DFT (PBEsol) predicts that Sn ad-cluster of 6 atoms on Ru(0001) (not reacted with the substrate) (remark: the same calculation in r2SCAN+rVV10 missed its lab check) has an energy of the heaped or upright form less the flat-lying form of 1.54 eV.
harmonic transition-state theory on rev-vdW-DF2 gives the reaction MoOCl4* + Si* → MoOCl3* + SiCl* on Mo(110) precovered with 10.7 Si per nm² (1.12 nm² cell) (remark: this method missed its lab check on clean surfaces' barriers; the surface itself rearranges; an adsorbed state may be short-lived; it may split as it lands; a ligand has nearly left the adsorbed molecule; only an estimate, as no saddle converged; may be too fast, as any rise to the separated fragments isn't counted) a log₁₀(k_1/s⁻¹), forward step, per site with θ = 1 for each adsorbed reactant, T = 200 °C of 2.7, a log₁₀(k_1/s⁻¹), forward step, per site with θ = 1 for each adsorbed reactant, T = 300 °C of 4.4 and a log₁₀(k_1/s⁻¹), forward step, per site with θ = 1 for each adsorbed reactant, T = 400 °C of 5.5.
r2SCAN meta-GGA gives Zr replacing W (Zr_W) in tungsten(VI) oxide (space group P21/c, monoclinic) (remark: this charge state isn't settled) a nearest-neighbor Zr-O distance (charge state +2) of 1.94 Å, a zirconium displacement from the lattice site in the +2 charge state of 0.62 Å, a nearest-neighbor Zr-O distance (charge state +1) of 1.96 Å, a zirconium displacement from the lattice site in the +1 charge state of 0.48 Å, a nearest-neighbor Zr-O distance (charge state -2) of 1.95 Å and a zirconium displacement from the lattice site in the -2 charge state of 0.04 Å.
transition-state theory on HSE06-D3(BJ)//r2SCAN+rVV10 predicts that the reaction O-H* + Hf(NMe2)4 → O-Hf(NMe2)3* + HNMe2 (Hf(NMe2)4 = tetrakis(dimethylamido)hafnium) at a full inhibitor layer of 3-hexyne (bound by hexyne + H* → C6H11*; 2.7 per nm²), less one molecule per cell, on amorphous TiO2 film surface with an areal OH density of 4.1/nm² (in-plane cell area 1.46 nm², pressure of the gas 10 Pa) (remark: not checked against measurements; from a constrained structure, not a true saddle; one patch of a glass that a learned potential made; the separated products may be too high; the top may be a constrained point on the way into the layer; with estimated vibrations) has a log10 of the site-normalized net reaction rate in s⁻¹ at 150 °C, with competing channels neglected of 2.0, a log10 of the site-normalized net reaction rate in s⁻¹ at 250 °C, with competing channels neglected of 1.0 and a log10 of the site-normalized net reaction rate in s⁻¹ at 350 °C, with competing channels neglected of 0.3.
ωB97X-D3(BJ) gives gaseous HCOOMe⁺ (doublet, cation of: methyl formate) a stockholder (Hirshfeld) charge on the CH3 group of 0.36 e, a minimum Hirshfeld charge on a single O atom of -0.01 e, a maximum Hirshfeld partial charge among the O atoms of 0.14 e, a stockholder (Hirshfeld) charge on the CH group of 0.52 e, a Hirshfeld spin density on the CH3 group of 0.01 and a lowest Hirshfeld spin population on a single O atom of 0.03.
HSE06 hybrid DFT gives interstitial H near the interface of nitrided SiO2 on 4H-SiC(11-20) (6.8 Å into the 4H-SiC from interface 2, bonded to 1 C at charge +1, bonded to 4 Si at charge -1) (remark: one site in one model) a net spin moment, q = 0 of 1 μB, an IAO atomic charge of H for the defect in charge state 0 of 0.02 e and a highest Hirshfeld atomic spin density, on H, q = 0 of 0.27 μB.
HSE06 on r2SCAN geometries gives an O atom (bonded to 1 In, 1 Ga and 1 Zn; 2.78 Å from the defect) at interstitial H (charge -1; as a hydroxyl; nearest metals Ga at 2.5 Å, In at 2.7 Å, In at 2.9 Å, In at 2.9 Å and Zn at 3.0 Å) in amorphous InGaZnO4 (remark: such values missed their lab check; a learned potential made the glass; it may ionize in a larger cell; metals trap two of the electrons, and in HSE06 such forms are almost never as stable as charge +1; includes a lasting rearrangement of the glass) a ¹⁷O C_Q of 4.88 MHz.
ωB97M-V//PBE0-D3(BJ) gives the gas-phase reaction Ba(OiPr)2 → BaH(OiPr) + Me2CO (remark: not checked against measurements) a reaction enthalpy at 298 K of 212.5 kJ/mol, a Gibbs free energy change of the reaction at 298 K and 1 bar of 159 kJ/mol, a Gibbs free energy change of the reaction at 500 K and 1 bar of 120 kJ/mol and a Gibbs free energy change of the reaction at 700 K and 1 bar of 81 kJ/mol.
HSE06 on r2SCAN geometries gives a Zn atom (bonded to 4 O; 3.47 Å from the defect) at an O vacancy (charge 0; the missing O was bonded to 1 In and 3 Zn; nearest metals In at 1.3 Å, Zn at 1.7 Å, Zn at 2.4 Å, Zn at 2.6 Å and Zn at 3.5 Å) in amorphous In-Zn oxide (In:Zn = 1:2) (remark: such values missed their lab check; a learned potential made the glass; the sign means little, as η is near 1) a ⁶⁷Zn quadrupolar coupling constant C_Q of 24.5 MHz.
rev-vdW-DF2 gives C_Se point defect in suspended monolayer 2H-MoSe2 (remark: such values missed their lab check) an acceptor ionization energy (0/1−) of 1.15 eV, an acceptor level (0/1−) below E_c of 0.34 eV, an ε(0/-1) vs. vacuum of -4.38 eV, a double acceptor level (1−/2−) above E_v of 2.01 eV, a double acceptor level (1−/2−) below E_c of -0.52 eV and an ε(-1/-2) vs. vacuum of -3.52 eV.
HSE06-D3(BJ) on r2SCAN+rVV10 geometries gives a stack of α-In2Se3 (fourfold side down), α-In2Se3 (fourfold side down) and α-In2Se3 (fourfold side up) (bottom to top) in AbBcA BaAcB AcBbA stacking (site letters run upward through the stack, cations lowercase and anions uppercase) (remark: not checked against measurements) an electrostatic potential jump from the vacuum below to the vacuum above of -1363.7 mV and a vertical 2D polarization (up is positive) of -12.074 pC/m.
DFT-LDA predicts that vacancy-compensated Er-doped Pca2₁ ZrO2, Er on 6.25% of cation sites and vacancies on 1.56% of O sites (film orientation (111), biaxial strain 0%, alloy model: one Zr30Er2O63 SQS, domain state: single, tensor axes: 1 = long axis, 3 = P direction from the fluorite reference) (remark: not checked against measurements) has a C44 of 80 GPa, a C55 of 80 GPa and a C66 of 115 GPa.